First-principles data

crystal  symmetry  method  calculated largest energy gap near the Fermi level [eV]  calculated energy separation between the highest filled and lowest empty states [eV]
In₂Ga₅As₂Sb₅  Imm2  HSE12s+SOC  0.208  0.208